{"compound": "ordered Cd0.5Mg0.5AlGaO4", "space_group": "Imm2, No. 44", "method": "DFT (LDA)", "energy of mixing from CdMgGa4O8 and CdMgAl4O8 in the F-43m structure [meV/atom]": 4.711}